DFT results

BCr (#62) was studied in r2SCAN meta-GGA, where its E_form equals -0.39 eV/atom. Experiment gives BCr (Cmcm) a formation enthalpy of -75.3 kJ/mol (298.15 K).
Within r2SCAN meta-GGA, H9KMg3Rb2 (#166) is found to have a closest Mg–H contact distance of 1.97 Å, a closest K–H contact distance of 2.96 Å and a closest Rb–H contact distance of 2.98 Å.
Sc6RhCu5 (Cmmm) was studied in r2SCAN meta-GGA, where its E_form equals -0.40 eV/atom.
Fe2Li4O16Ti3V3 (#1) was studied in r2SCAN+U, where its E_form equals -2.59 eV/atom.
B5InIr6 (#12) was studied in r2SCAN meta-GGA, where its mean interband ε″ (800–2500 nm) equals 31.
Within r2SCAN meta-GGA, La12GaSi5 (Immm) is found to have an abs. cross section per particle volume (small sphere in water, 400–700 nm) of 17 μm²/μm³ and an abs. cross section per particle volume (small sphere in water, 700–1350 nm) of 4.6 μm²/μm³.
Br8Tl6V (#225) was studied in r2SCAN+U+rVV10, where its occupied Br 4p band center relative to the valence band maximum equals -2.80 eV.
BiNa3Pm2Te6 (#12) was studied in r2SCAN+rVV10 shifted to the HSE06 gap, where its n(0) equals 2.88, its ion-clamped dielectric constant equals 8.27, its refractive index at 589 nm equals 3.34, its optical birefringence (λ → ∞) equals 0.195, its birefringence at 589 nm equals 0.352 and its direct absorption onset at α = 1 μm⁻¹ equals 2.72 eV.
Within r2SCAN meta-GGA, LaRuScSi2 (#119) is found to have a reflectance at 450 nm of 48 %, a reflectance at 550 nm of 51 %, a reflectance at 633 nm of 53 % and a reflectance at 650 nm of 53 %.
Within r2SCAN+U, CuO12Ru2Sr6 (#12) is found to have a closest Ru–O contact distance of 1.88 Å, a closest Cu–O contact distance of 2.00 Å and a closest Sr–O contact distance of 2.41 Å.
Within r2SCAN meta-GGA, Pd2Cu2Sb (R-3m) is found to have a V/N of 15.0 Å3/atom.
Within r2SCAN+rVV10 shifted to the HSE06 gap, Br3Cl4Nb3Se (#156) is found to have a theoretical offset of the absorption onset above the band gap of 0.00 eV, a direct absorption onset at α = 10 μm⁻¹ of 1.82 eV, a direct-transition absorption coefficient α(589 nm) of 6.7 per μm and a theoretical maximum power conversion efficiency of a 0.5 μm thick solar cell from direct absorption of 26.0 %.
Within r2SCAN meta-GGA, SrB4O7 (Pmn21) is found to have an average electron effective mass of 1.50 m₀.
Within r2SCAN+U shifted to the HSE06 gap, Al4Co2O12Zn3 (#12) is found to have a n(0) of 1.93, an ion-clamped dielectric constant of 3.71, a refractive index at 589 nm of 1.97, an optical birefringence (λ → ∞) of 0.056, a birefringence at 589 nm of 0.063 and an Abbe's number of 31.
Within HSE06 hybrid DFT, C2H3N3O4SZn (#2) is found to have a theoretical band-gap energy of 6.48 eV.
Within r2SCAN meta-GGA, Ga3Y4 (#148) is found to have a V/N of 24.2 Å3/atom.
AlCo3 (#225) was studied in r2SCAN meta-GGA, where its mean Bader charge on cobalt atoms equals -0.64 e and its mean Bader charge on aluminum atoms equals 1.93 e.
Fe4GaO12Y3 (#122) was studied in r2SCAN+U, where its E_form equals -2.65 eV/atom.
Within r2SCAN meta-GGA, LiNa2PS4 (#121) is found to have a m*_DOS (electrons) of 0.66 m₀, a N_c at room temperature of 1.3e+19 cm^-3, an E_CB2 − E_CB1 of 1.65 eV, an effective hole mass of 1.4 m₀, a density-of-states mass m_d* for holes of 2.4 m₀ and an effective density of states at the valence band edge at room temperature of 9.5e+19 cm^-3.
Ag3BaMg9 (#12) was studied in r2SCAN meta-GGA, where its avg. Bader vol. (Ba) equals 29.8 Å3, its avg. Bader vol. (Mg) equals 14.7 Å3 and its avg. Bader vol. (Ag) equals 45.1 Å3.
Within r2SCAN meta-GGA, h-PRuZr is found to have an interband imaginary permittivity ε″ at 0.5 eV of 37, an interband imaginary permittivity ε″ at 0.75 eV of 36, an interband imaginary permittivity ε″ at 1 eV of 26, an interband imaginary permittivity ε″ at 1.25 eV of 25, an interband imaginary permittivity ε″ at 1.5 eV of 22 and an interband imaginary permittivity ε″ at 2 eV of 21.
Within r2SCAN meta-GGA, O2Te (#46) is found to have an effective mass of electrons along the crystallographic a axis of 0.27 m₀, an effective electron mass in the c direction of 0.99 m₀ and an electron effective mass along [010] of 7.5 m₀.
Within r2SCAN meta-GGA, CuNb2Te4 (Pm) is found to have a total DOS at the Fermi energy calculated with SOC of 0.44 per eV per atom.
LaMg3Sn2 (#12) was studied in r2SCAN meta-GGA (remark: metallic, and in good metals electrons carry most of the heat), where its B/G equals 2.70, its v_l equals 3.96 km s⁻¹, its shear wave velocity equals 1.97 km s⁻¹, its mean sound velocity v_m equals 2.21 km s⁻¹, its Θ_D equals 222 K and its minimum phonon thermal conductivity equals 0.50 W/m-K.